pyrite-type RuO2, (110)-oriented surface, 5.1 Å film by PBEsol → electron work function 4.9 eV; vs expt.: RuO2 (tetragonal, P42/mnm): work function 5.2 eV